First-principles data

HfAgZn2 (space group Immm); HSE06 hybrid DFT; volume per atom: 17 A^3/atom
ScNi2B2 (space group C2/c), on the lattice of YNi2B2; HSE06 hybrid DFT; calculated energy gap: 0.0 eV